formula & space group & theory & remark & mixing energy relative to HfZrO$_{4}$ and TiZrO$_{4}$ in the P21/c structure [meV/atom] \\
\hline
triclinic HfTiZr$_{2}$O$_{8}$ & P$\bar{1}$ & MACE-MPA-0 (machine-learned potential) & doubtful: the cell and its end members may not have kept one structure & 8.732 \\